Computed values

1. amorphous phase of In-Ga-Zn-O with 1:1:2 cation stoichiometry, In atom (with a share of the trapped electrons; neighbours O at 2.17, 2.20 and 2.36 Å; nearest metal Zn at 2.91 Å; 2.06 Å from the defect) at an O vacancy holding one H (charge -1; as H on metal; the missing O was bonded to 2 In and 2 Zn; nearest metals Zn at 1.7 Å, Zn at 2.0 Å, In at 2.1 Å, In at 2.1 Å and In at 3.1 Å): HSE06 ΔSCF on r2SCAN geometries (remark: not checked against measurements; a learned potential made the glass; it may ionize in a larger cell; metals trap two of the electrons, and in HSE06 such forms are almost never as stable as charge +1; without the cell's charged background, about 0.2 eV higher per unit of positive charge) core-level In 3d binding-energy shift (relative to its element's mean in the defect-free film) -0.60 eV
2. baddeleyite-type hafnium(IV) oxide, niobium–aluminum complex (Nb_{Hf}–Al_{Hf}), charge +1, spin 1/2, about C1 symmetry, nucleus: Al with 6 O at 1.84 to 2.09 Å, part of the defect, 2.07 Å from the atom with the most spin: DD-PBE0 on HSE06 geometries (remark: a lower, rearranged state exists; the isotropic part lacks core polarization) isotropic ²⁷Al hyperfine coupling a -16.4 MHz, axial ²⁷Al hyperfine coupling b (A∥ = a + 2b) 0.86 MHz
3. Fe monomer at a close-packed step on W(110): transition-state theory on PBEsol with r2SCAN+rVV10's prefactor (remark: the same calculation in r2SCAN+rVV10 missed its lab check on barriers) rate per path of hopping on the terrace (25 °C) 62 s⁻¹, rate per path of hopping on the terrace (100 °C) 7600 s⁻¹, rate per path of hopping on the terrace (250 °C) 1.8e+06 s⁻¹, rate per path of hopping on the terrace (400 °C) 3.8e+07 s⁻¹
4. diffusion of the pair of substitutional Ti and a vacancy on Al sites along the (211) twin boundary in θ-CuAl2: r²SCAN (remark: not checked against measurements; a lower path may exist) migration barrier (along [01-1]) 1.40 eV, migration barrier (in the plane, perpendicular to [01-1]) 1.40 eV, migration barrier in the easiest direction minus the bulk's -0.10 eV, migration barrier in the easiest direction minus the bulk's, plus the segregation energy -0.37 eV
5. SiH2Cl/(CH3)3CN-covered tetragonal MoSi2(112) (Si-terminated, 2.4 (CH3)3CN/nm²), 1.65 nm² cell: rev-vdW-DF2 (remark: this method missed its lab check on clean surfaces; an adsorbed state may be short-lived; the clean surface's cell may differ in width) change in adsorption energy from the clean surface (positive if weaker) 0.32 eV
6. the gas-phase dissociative ionization e⁻ + AcOtBu → tBu + OAc⁺ (rearranged) + 2 e⁻, parent molecule: tert-butyl acetate: CCSD(T)//ωB97X-D3(BJ) thermochemical threshold energy at 0 K 11.49 eV
7. ruthenium monosilicide (RuSi) (Pm-3m), platinum diffusing by the vacancy mechanism, on Ru's site, paired with a vacancy of Ru, rich limits set by the pure elements or spontaneous vacancies, ignoring other compounds: r²SCAN (remark: this method missed its lab check; may not be converged with the cell's size; an upper bound; diffusion in real samples may be far faster) activation energy of diffusion with equilibrium vacancies (Ru-rich) 4.58 eV, activation energy of diffusion with equilibrium vacancies (Si-rich) 4.32 eV
8. diamond cubic elemental silicon (Fd-3m), sulfur–sulfur complex (S_{Si}–S_{Si}), charge +1, spin 1/2, about D3d symmetry, nucleus: Si with 4 Si at 2.35 to 2.36 Å, 3.86 Å from the atom with the most spin, mean of 6 alike: r2SCAN on HSE06 geometries (remark: probably depends on the cell's size; sensitive to the k-mesh; the isotropic part lacks core polarization) isotropic ²⁹Si hyperfine coupling a -13.3 MHz, axial ²⁹Si hyperfine coupling b (A∥ = a + 2b) -0.47 MHz
9. Ge(100)-2×1 saturated with one SH and one H per dimer (SH groups aligned on one side of the row), band of the Ge-S stretch of SH bonded to Ge (2 modes per cell) at the reacting site before the step S-H* + HfCl4 → S-HfCl3* + HCl, 1.3 nm² cell: r2SCAN+rVV10 harmonic wavenumber (intensity-weighted mean) 376 cm-1, harmonic wavenumber with D in place of H 367 cm-1
10. reaction Ni(CH2CHCH2)* → Ni* + CH2CHCH2* on Si-terminated NiSi2(111) precovered with 15.6 Ni per nm², 1.15 nm² cell: rev-vdW-DF2 (remark: the saddle has no imaginary mode on a rigid slab; DFT didn't follow the whole path) Ni-C distance in the transition state (breaking bond) 3.35 Å, net Bader charge on the adsorbate in the transition state -0.62 e, zero-point correction to the forward barrier -0.04 eV
11. redox pair [TiCl3(H2O)3]⁺/[TiCl3(H2O)3]⁰ (aqueous, n = 1): LC-ωPBE-D3(BJ)/SMD//B3LYP-D4 with no outer waters and a literature proton hydration energy (remark: the same calculation in ωB97M-V/SMD missed its lab check; the method's mean absolute error on like measurements is 0.44 V) standard reduction potential vs SHE 1.20 V
12. amorphous In-Ga-Zn oxide (In:Ga:Zn = 1:1:4), O atom (bonded to 1 In, 1 Ga and 2 Zn at 1.90 to 2.17 Å), defect-free, quenched sample 6: HSE06 on r2SCAN geometries (remark: such values missed their lab check; a learned potential made the glass) quadrupole coupling C_Q of ¹⁷O 3.80 MHz
13. solid FePb2(hfac)6, molecular crystal, space group P-1, 1 formula unit per primitive cell, an ordered model of a disordered crystal: rev-vdW-DF2 (remark: this method missed its lab check on differences between like compounds; this functional's sublimation energies depend on the pseudopotentials) static sublimation energy (no vibrations) 204.2 kJ/mol, sublimation enthalpy at 298 K 198.8 kJ/mol, energy to separate the crystal into unrelaxed molecules 237.6 kJ/mol, energy change of a free molecule on relaxing from its shape in the crystal -33.4 kJ/mol
14. (110) surface of ZnF2, reaction Zn* + 2 F* + Hacnac(g) → Zn vacancy + ZnF(acnac)(g) + HF(g) (acnac = 4-iminopent-2-en-2-olate) at a top Zn atom (originally bonded to 5 F), 1.65 nm² cell: ωB97M-V//r2SCAN+rVV10 (remark: r2SCAN+rVV10 missed its lab check on which materials etch) overall reaction energy per atom removed 3.25 eV
15. corundum (aluminum(III) oxide), substitutional chromium impurity at the aluminum site (Cr_{Al}), charge -1, 4 unpaired electrons, no free-carrier scattering, 1e20 defects/cm³: r2SCAN + T-matrix and Boltzmann transport (remark: this method missed its lab check on dopants that give free carriers; the defect's scattering is probably a little low; leaves out scattering by the defect's spin or reorientation) lattice thermal conductivity at 300 K (perpendicular to c) 28.5 W/(m K), lattice thermal conductivity at 300 K (along c) 29.5 W/(m K)
16. elementary step HCOOH* → COOH* + H* on (CH3)3CN-covered Mo(110) with 1.7 preadsorbed (CH3)3CN per nm², 1.75 nm² cell: optB88-vdW//rev-vdW-DF2 (remark: the same calculation in rev-vdW-DF2 missed its lab check on clean surfaces' barriers; any barrier to entering the layer is left out) energy of the transition state relative to the gas-phase reactant -1.35 eV